crystal; symmetry; functional; interband ε2 (3 eV); interband ε2 (5 eV)
Pd₅Au₆Zn; #71; r2SCAN; 11; 5.1